Computed values

crystal  symmetry  functional  field gradient Vzz (In) [×10²¹ V/m²]  field gradient's asymmetry (In)  quadrupole coupling size (In) [MHz]  highest NQR line (In) [MHz]
monoclinic Cs4InBr7  C2  r2SCAN+rVV10  9.47  0.56  177  28.7